| compound | space group | system | theory | remark | result |
|---|---|---|---|---|---|
| Pt3CoFe4 | C2/m | Ag_Pt (next to 4 Co and 8 Fe), sublattice concentration 1/12 | BEEF-vdW | - | near-Fermi-level density of states (DOS, window half-width ≈ 0.4 eV) 0.846 states/eV per atom; degree of spin polarisation around E_F -56.13 %; total spin moment per cell 55.88 Bohr magnetons; max. atomic spin moment m_s 2.907 Bohr magnetons |
| MnV5Si2 | P-4m2 | - | PBEsol | doubtful: the average over energy may be far from the value at the Fermi level itself, and can even change the other way | near-Fermi-level density of states (DOS, window half-width ≈ 0.4 eV) 0.856 states/eV per atom |
| Al4Ni3Ru2Ti(110) surface | P4mm | 8.4 Å slab | BLYP | - | workfunction 4.23 eV |
| Ca2CdO3 | - | (001) film, about 10 Å thick ({110} on the underlying cubic axes), with Sr for the outermost Ca | PBEsol+D4 | - | electron affinity 1.46 eV |
| beta-NaFeO2-type zinc germanium nitride(010) surface | - | 6.4 Å slab | LAK | - | electron affinity 4.14 eV |
| RhKSe2 | P-3m1 | - | PBEsol | - | V/N 22.6 Å³/atom |
| VTiZr2N4(11-20) surface | R3m | 7.7 Å slab | HSE03 | - | workfunction 2.91 eV |
| AuBaGe | P63/mmc | Zn_Au, sublattice concentration 1/8 | BLYP | - | near-Fermi-level density of states (DOS, window half-width ≈ 0.4 eV) 0.701 states/eV per atom |
| Mg5Sc4 | I4/mmm | (100) surface, 9.4 Å film | HSE06 | doubtful: it includes the strain energy of another functional's geometry | γ_surf 1.06 J m-2 |
| SiS | - | sheet | SOGGA | - | electron affinity 4.71 eV |
| RuW2Ta3 | P4/mmm | - | PET-OMAD-S (machine-learned potential) | - | compression modulus 242 GPa |
| As2Se3 | C2/m | Nb substituting for As (3-fold site), 1 in 12 | rVV10 | doubtful | substitutional energy -0.46 eV |